First-principles data

tetragonal Cu-Al compound CuAl2 [I4/mcm], vacancy–H defect pair (V(Al)–H(i)) | r²SCAN + defect scattering theory (remark: not checked against measurements) | Tr(Δρ_0)/(3c) (c → 0): 8.16 μΩ cm per at.% | specific residual resistivity along the a axis (dilute limit): 8.62 μΩ cm per at.% | dilute-limit defect resistivity per at.% for current along c: 7.22 μΩ cm per at.%
Ga2O3 in the amorphous phase, Ga atom (bonded to 4 O at 1.80 to 1.83 Å), quenched, defect-free, sample ID 7 | LAK on r²SCAN geometries (remark: such values missed their lab check; a learned potential made the glass) | ⁷¹Ga C_Q: 13.4 MHz
the reaction CHNH* → CH* + NH* on Al-terminated D023-ZrAl3(110) | RPBE//rev-vdW-DF2 | barrier height from the adsorbed reactant to the transition state: 0.82 eV
amorphous oxide with a metal composition of In:Ga:Zn = 2:1:1, O atom (bonded to 2 In and 1 Ga; 3.08 Å from the defect) at interstitial H (charge -1; as H on metal; nearest metals In at 1.8 Å, Ga at 1.9 Å, Ga at 2.7 Å, Ga at 3.2 Å and In at 3.2 Å) | r²SCAN (remark: not checked against measurements; a learned potential made the glass; the structure isn't a minimum in HSE06; usually not the lowest form at this charge; includes a lasting rearrangement of the glass; without the cell's charged background, about 0.2 eV higher per unit of positive charge; with the core hole its sign may differ) | initial-state ΔBE(O 1s) vs. the O mean in the defect-free film: -0.02 eV | initial-state O 1s core-level binding energy shift relative to the same atom in the defect-free structure: 0.06 eV
wurtzite GaN [P63mc], Cd on Ga's site next to Cd on Ga's site, net spin 2 μB at charge 0 and 1 μB at charge -1 | HISS + one-dimensional multiphonon theory with HSE06 coupling (remark: the carrier changes its orbital on the way; from an extrapolated curve; near or past the s-wave limit, so it only shows fast capture; such values missed their lab check badly, and real capture can be far faster) | direct multiphonon hole capture cross-section at 300 K, charge state -1: 2.1e-12 cm²
α-cristobalite SiO2(101) with 4.9 single silanols per nm², C atom (in C2H7NSSb; bonded to 3 H and N; one of 2 alike) of the adsorbed product of the step O-Sb(NMe2)2* + H2S → O-Sb(NMe2)(SH)* + HNMe2 (earlier: Sb(NMe2)3 binds at O-H and loses NMe2 as HNMe2), coverage 0.61 per nm² | HSE06 ΔSCF on r²SCAN+rVV10 geometries (remark: not checked against measurements; the product may have lower forms; less sure, as electrons probably drifted into a level that the hole pulls down) | core-level C 1s binding-energy shift (relative to C bonded to 3 H and N in gaseous Sb(NMe2)3): 0.53 eV
SiOCH(CH3)2* decomposition to CH3CH(CH3)O* + Si* on the mixed Si–Ti termination of Ti5Si3(0001) | harmonic transition-state theory on optB88-vdW//rev-vdW-DF2 (remark: the same calculation in rev-vdW-DF2 missed its lab check on barriers; the program warned about an electronic state) | log10 of the forward rate coefficient in s⁻¹ at 200 °C: 9.7 | log10 of the forward rate coefficient in s⁻¹ at 300 °C: 10.2 | log10 of the forward rate coefficient in s⁻¹ at 400 °C: 10.6 | log₁₀(k_−1/s⁻¹), reverse step, per site with θ = 1 for each reacting adsorbate, T = 300 °C: -0.7
a shorted capacitor of polar (Pca21) Hf0.5Zr0.5O2 (001) between Mo(001) electrodes, 8 cation planes thick, ordered alloy, bcc Mo strained to fit the film, abrupt single-domain model, polarization counted from cubic fluorite | PBEsol on r²SCAN+rVV10 geometries (remark: not checked against measurements; the electrode is strained by up to 5.6%) | out-of-plane electric field E_film (negative if opposed to the polarization P): 2.3 MV/cm
diamond cubic Si, Te–Au defect pair (Te(Si)–Au(Si)), charge +1, spin 1, about C3v symmetry, nucleus: Si with 4 Si at 2.32 to 2.36 Å, 3.69 Å from the atom with the most spin, mean of 3 alike | HSE (remark: the ground state is unsure) | Voronoi spin population of the atom: 0.008 electrons | integrated s spin density inside the atomic PAW sphere: -0.001 electrons | p-orbital spin population in the atom's PAW sphere: -0.001 electrons | d contribution to the site's PAW-sphere spin magnetisation: 0.003 electrons
HCOOH on the (321) surface of molybdenum precovered with 7.2 chlorine atoms per nm², lateral cell area: 1.11 nm² | rev-vdW-DF2 (remark: the layer rearranges into a higher form than its reference, and a lower one may exist) | shortest O-Mo distance (adsorbate O, surface Mo): 2.15 Å | shortest C-Mo distance (adsorbate C, surface Mo): 2.39 Å | longest O-C bond length in the adsorbate: 1.44 Å | d(C–H) in the adsorbate: 1.11 Å | d(O–H) in the adsorbate: 1.00 Å
bare Nb(110) facet, reaction N2H4 → NH2* + NH2* (dissociative adsorption), lateral cell area of 1.23 nm² | r²SCAN+rVV10 | ΔZPE‡ (transition state minus adsorbed state): -0.15 eV | zero-point energy correction to the transition-state energy relative to the separated reactants: -0.09 eV | zero-point energy correction to the adsorption energy before reaction: 0.06 eV | zero-point energy correction to the reaction energy from the separated reactants to the product: -0.16 eV
surface reaction CHCHCCHC_ads → CHCHCCH_ads + C_ads at the Al-terminated (100) surface of NiAl | rev-vdW-DF2 (remark: not checked against measurements) | reaction energy with each species adsorbed separately: -0.45 eV
amorphous In-Ga-Zn oxide (In:Ga:Zn = 5:1:6), O atom (bonded to 2 In, 1 Ga and 1 Zn; 3.16 Å from the defect) at an O vacancy with one H 2.5 Å away (charge -1; as H on metal; the missing O was bonded to 3 In; the metals nearest to the vacant site are In at 1.9 Å, In at 2.2 Å, In at 2.4 Å, In at 2.5 Å and Ga at 3.6 Å) | r²SCAN (remark: not checked against measurements; a learned potential made the glass; it may ionize in a larger cell; metals trap two of the electrons, and in HSE06 such forms are almost never as stable as charge +1; includes a lasting rearrangement of the glass; without the cell's charged background, about 0.2 eV higher per unit of positive charge; with the core hole its sign may differ) | initial-state ΔBE(O 1s) vs. the O mean in the defect-free film: 0.36 eV | initial-state O 1s core-level binding energy shift relative to the same atom in the defect-free structure: -0.28 eV
amorphous gallium-zinc oxide (1:2 Ga:Zn), O atom (bonded to 1 Ga and 2 Zn; 3.75 Å from the defect) at an O vacancy (charge +2; the missing O was bonded to 3 Zn; nearest metals Zn at 2.1 Å, Zn at 2.7 Å, Zn at 2.7 Å, Ga at 3.2 Å and Zn at 3.3 Å) | r²SCAN (remark: such values missed their lab check; a learned potential made the glass; includes a lasting rearrangement of the glass) | ¹⁷O quadrupolar coupling constant C_Q: 4.83 MHz | electric-field-gradient (EFG) asymmetry η: 0.81
twin boundary on the (33-64) plane of WC-type TaN | r²SCAN (remark: not checked against measurements; a lower structure may exist) | grain boundary formation energy: 3.595 J m⁻²
wurtzite ZnO [P63mc], Zn-site Ca, electrically neutral | r²SCAN + T-matrix (remark: not checked against measurements) | first (lowest) phonon-scattering resonance frequency, from phase shifts, whether sharp or broad: 2.4 THz
clean (10-10)-oriented AlN surface, surface N atom (bonded to 3 Al, and to Ta of the adsorbate; 0.1 Å above the adsorbate-free surface's top heavy atom) beside reacted TaCl5 (split into Cl4Ta (on Al and N) and Cl (on Al)), at a coverage of 1.08/nm² | r²SCAN on r²SCAN+rVV10 geometries (remark: other products may be lower) | N Bader charge (ground state): -2.09 e | N Bader charge (core-hole state, incl. hole charge): -1.64 e
Zn2SnO4 [P4122], Ir on Sn's site | r²SCAN with HSE06 band edges (remark: spin-orbit coupling matters here, and is left out; less sure for a partly filled d or f shell; the host's gap may be too narrow) | (+2/+1) level relative to the valence band maximum: 0.91 eV | (+2/+1) level's depth below the conduction band minimum: 2.36 eV | (+1/0) level relative to the valence band maximum: 1.74 eV | donor ionization energy (+1/0): 1.53 eV | acceptor ionization energy (0/-1): 2.91 eV | (0/-1) level's depth below the conduction band minimum: 0.36 eV
the reaction WO2Cl2(g) + 3/8 (CH3)2NNH2(g) → W(s) + 3/4 CO2(g) + 3/8 N2(g) + 2 HCl(g) + 1/2 H2O(g) | RPBE//rev-vdW-DF2 (remark: this method missed its lab check, putting depositions too far uphill) | ΔE_rxn (electronic): 1.64 eV | Gibbs free energy of reaction at 200 °C and 1 bar partial pressure of each gas: 0.04 eV | Gibbs free energy of reaction at 300 °C and 1 bar partial pressure of each gas: -0.24 eV | Gibbs free energy of reaction at 400 °C and 1 bar partial pressure of each gas: -0.53 eV
a rearranged form of bare monoclinic ZrO2(001), after adsorbing 8.4 HF per nm², 1.07 nm² cell | r²SCAN+rVV10 (remark: a rebuilt layer, which a real surface needn't reach) | avg. Bader partial charge, added H on 1 O: 0.63 e | ⟨d(H–O)⟩ for added H bonded to 1 O: 0.969 Å
amorphous Ga-Zn oxide (Ga:Zn = 2:1), Ga atom (neighbours O at 1.85, 1.88, 1.89 and 1.89 Å; nearest metal Ga at 2.98 Å), defect-free, quenched sample 6 | r²SCAN (remark: not checked against measurements; a learned potential made the glass) | initial-state ΔBE(Ga 1s) vs. the Ga mean in the defect-free film: 0.16 eV
solid Fe(C19H33)(C5H5) (C19H33 has SMILES CCCCCCCCCCCCCCc1ccc[cH-]1), molecular crystal, space group C2/c, 4 formula units per primitive cell | r²SCAN+rVV10//rev-vdW-DF2 (remark: the same calculation in rev-vdW-DF2 missed its lab check on differences between like compounds) | static sublimation energy without vibrational contributions: 191.6 kJ mol⁻¹ | heat of sublimation at 298 K (approximated as static energy − 2RT): 186.6 kJ mol⁻¹
HfO2:(Al,H) in the polar Pca2₁ phase, 3.12% cation-site Al and 1.56% anion-site H, no applied stress, one quasirandom Hf31AlO63H supercell, single-domain homogeneous reversal by way of the T phase (P4_2/nmc) | LDA (remark: the same calculation in r2SCAN+rVV10 missed its lab check; the tetragonal structure is distorted; real films switch at far lower fields) | E_c,int from the path's maximum slope, forward direction: 19.6 MV/cm | intrinsic coercive field from the maximum slope of the switching path, backward: 17.9 MV/cm
zinc-blende AlSb, Sb-site H, q = 0, H displaced into an interstitial–vacancy-like geometry, n_def = 1 × 10²⁰ cm⁻³ | r²SCAN + T-matrix and Boltzmann transport (remark: this method missed its lab check; rough, as an atom is too loosely held to be harmonic) | lattice thermal conductivity at 300 K with defect scattering from the mass difference only: 31.0 W/mK | phonon thermal conductivity at 300 K with defect-induced force-constant changes but no mass difference: 11.2 W/mK
gas-phase reaction of IrCl3 with Si2H6 giving the oxidative-addition product Ir(SiH3)2Cl3 | CCSD(T)//ωB97X-D3(BJ) (remark: the same calculation in ωB97M-V missed its lab check on activation energies; strong spin-orbit coupling is left out; its basis overbinds saddles with such heavy atoms, so the barrier is probably too low) | 298 K activation enthalpy for the triplet channel measured from the separated-reactant asymptote: -113.9 kJ mol⁻¹
Br-adsorbed InP(110) (θ = 1.4 Br/nm², initially adsorbate-free surface), A = 1.47 nm² per surface cell | r²SCAN+rVV10 (remark: from a provisional projection) | average ICOHP of the Br-P bonds for added Br coordinated to 1 P: -5.28 eV | mean ICOBI per Br–P bond, added Br with 1 P neighbors: 0.91
hexagonal vanadium nitride (VN) [P-6m2], Bi diffusion by exchange with a vacancy, substituting for V, as a complex with a vacant V site | optB86b-vdW on r²SCAN geometries (remark: not checked against measurements; a structure wasn't relaxed in its final electronic state; activation energies built on it missed their lab check) | migration barrier within the (001) plane: 3.07 eV | upper limit on the migration energy for diffusion in all three dimensions: 3.33 eV | E_saddle,max (solute hops) − E_min (solute–vacancy pair): 1.60 eV
diffusion of the interstitial N along the (211) twin boundary in C11b MoSi2 | r²SCAN (remark: not checked against measurements) | E_m along [1-20]: 0.97 eV | E_m along [21-5]: 0.97 eV | lowest-direction migration energy relative to bulk: 0.01 eV | migration barrier in the easiest direction minus the bulk's, plus the segregation energy: -2.35 eV
Rh(EtCp)(cod) adsorbed on Rh(111) precovered with 5.7 CO per nm², 1.57 nm² cell, cod: 1,5-cyclooctadiene | RPBE//rev-vdW-DF2 (remark: the same calculation in rev-vdW-DF2 missed its lab check on clean surfaces) | E_ad (negative = bound): 0.02 eV | adsorption energy difference from the bare surface (positive if weaker): -0.36 eV
a-SiO_x with x = 1.75 (simulation cell: Si40O70), reaction Si-Si + HBr → Si-Br + H-Si of one molecule with one Si-Si bond, at one 2.32 Å bond selected for low transition-state energy, attacked Si coordinated by 3 O and 1 Si, leaving Si by 3 O and 1 Si, its other bonds at 104°, 114° and 115° to the breaking bond | rev-vdW-DF2 on r²SCAN+rVV10 geometries (remark: barely checked against measurements; the glass is a bond-switching model; other bonds change too; probably about 0.2 eV too low, to judge by coupled cluster on molecules) | ΔE‡ (relative to the separated gas molecule and glass): 0.84 eV | activation barrier ΔE‡ referenced to the molecule's most stable precursor state at the bond: 1.18 eV
Zn-O bond cleavage in Zn(OH)(H2O)2-OIn(OH)2(H2O) (a cluster model for In, Ga, Zn or Sn oxides such as IGZO or ITO) by aqueous H3PO4, 3 additional explicit water molecules, 1 M etchant, pathway in which the metal first binds the incoming group | ωB97M-V/SMD//B3LYP-D4 (remark: this method missed its lab check; includes the metal's uptake of water; the metal may hold too few waters; forms with a further bridge, which can be much lower, were left out) | electronic energy change on forming the reactant complex from the isolated reactants: -150.8 kJ mol⁻¹ | electronic energy of the second transition state (Zn–O bond breaking with hydrogen transfer) with respect to the isolated reactants: -129.1 kJ mol⁻¹
reaction H2* + Cl* → HCl* + H* on Ru/Si-terminated CsCl-type RuSi(110) precovered with 8.2 Cl per nm², lateral cell area: 0.97 nm² | harmonic transition-state theory on RPBE//rev-vdW-DF2 (remark: the surface itself rearranges; the layer rearranges into a lower form than its reference; the layer has a lower arrangement that the search missed; the layer rearranges into a higher form than its reference, and a lower one may exist; the search may have missed a lower arrangement of the layer) | log₁₀(k_−1/s⁻¹), reverse step, per site with θ = 1 for each reacting adsorbate, T = 300 °C: -1.8